Calculated properties

At the r²SCAN level, Au2Rb2SSe3 (space group Amm2) shows a mean electron effective mass of 0.67 electron masses. According to TASK, ClCuO2Sr2 (space group R-3m) has a mean electron effective mass of 1.21 electron masses. According to r²SCAN, BeMgTe3Zn (space group P3m1) has a mean electron effective mass of 0.17 electron masses. At the GGA-PBEsol level, BeSeTeZn (space group Cc) (remark: doubtful) shows a mean electron effective mass of 0.38 electron masses. At the mBJ level, O8PVY2 (space group I-4m2) shows a mean electron effective mass of 2.53 electron masses. At the GGA-PBEsol level, Be2Li3NaS2Te2 (space group Cm) shows a mean electron effective mass of 0.49 electron masses. At the PBEsol+D3(BJ) level, Br2H2O2PbSr (space group Cm) shows a mean electron effective mass of 0.47 electron masses. At the GGA-PBEsol level, CsYSSe (space group R3m) shows a mean electron effective mass of 0.51 electron masses. According to AK13, CdO3Pb (space group R-3) has a mean electron effective mass of 0.17 electron masses. At the rVV10 level, BiGaIn2S6 (space group Cm) shows a mean electron effective mass of 0.62 electron masses. At the AM05 level, B2CsNbO6 (space group R-3m) (remark: doubtful) shows a mean electron effective mass of 1.06 electron masses. At the r²SCAN level, CdH6NaSc (space group P-6) shows a mean electron effective mass of 0.53 electron masses. At the rMS-RPBEl level, Sr2ZrTiO6 (space group C2/m) shows a mean electron effective mass of 0.74 electron masses. At the GGA-PBEsol level, Br6CsLiSn (space group P312) shows a mean electron effective mass of 0.77 electron masses. According to r²SCAN, HgMgP4Si2 (space group I-4) has a mean electron effective mass of 0.27 electron masses. At the LDA level, BiNa2Se3TeY (space group Pm) shows a mean electron effective mass of 0.21 electron masses.